Computed values

Task: estimate the r2SCAN+rVV10 result for the etch step *AuBr + *Br → AuBr2(g) (the Au is an adatom, and takes Br from the terrace) on Br-covered Au(111) (3.4 Br atoms per nm² on the terrace) (1.16 nm² cell).
Answer: qTS(Br) of the reacting atom (Bader) -0.33 e